Simulation summary

r²SCAN predicts that monoclinic Ca5Ga6O14 [Cm, monoclinic] has a mass density of 4.13 g/cm3, a formation energy ΔE_cp relative to the most competing phases of 4 meV atom⁻¹ and a cohesive energy per atom of 5.28 eV per atom.
r2SCAN+rVV10 predicts that Pd2Te3S [P63/mmc] has a mass density of 7.61 g/cm3, a formation energy ΔE_cp relative to the most competing phases of 48 meV atom⁻¹, a cohesive energy per atom of 3.55 eV per atom and a DOS at E_F of 0.59 per eV per atom.
r2SCAN+rVV10 predicts that orthorhombic NaSbN2 [Pna21, orthorhombic] has a mass density of 4.66 g/cm3, a formation energy ΔE_cp relative to the most competing phases of 268 meV atom⁻¹ and a cohesive energy per atom of 3.35 eV per atom.
r2SCAN+U predicts that orthorhombic CoOF [Pmn21, orthorhombic] has a mass density of 4.97 g/cm3 and a formation energy ΔE_cp relative to the most competing phases of 90 meV atom⁻¹.
r2SCAN+U+rVV10 predicts that monoclinic CrICl [Cm, monoclinic] has a mass density of 4.18 g/cm3 and a formation energy ΔE_cp relative to the most competing phases of 44 meV atom⁻¹.
r²SCAN predicts that trigonal MgBe4N3 [P-3m1, trigonal] has a mass density of 2.80 g/cm3, a formation energy ΔE_cp relative to the most competing phases of 176 meV atom⁻¹ and a cohesive energy per atom of 4.86 eV per atom.
r2SCAN+rVV10 predicts that monoclinic Na5Mg10In4GaTe20 [P21, monoclinic] has a mass density of 4.06 g/cm3, a formation energy ΔE_cp relative to the most competing phases of 23 meV atom⁻¹ and a cohesive energy per atom of 3.03 eV per atom.
r²SCAN gives trigonal CsPd9Ag6S2 [P-3, trigonal] a mass density of 8.63 g/cm3, a formation energy ΔE_cp relative to the most competing phases of 87 meV atom⁻¹, a cohesive energy per atom of 3.56 eV per atom and a DOS at E_F of 0.78 per eV per atom.